Q: What does DFT-LDA give for In2Sc3YP2N4 (space group C2/m) (remark: doubtful: it includes the strain energy of another functional's geometry)?
A: The energy of mixing from YSc3In2N6 and YSc3In2P6 in the C2/m structure is 197.3 meV/atom.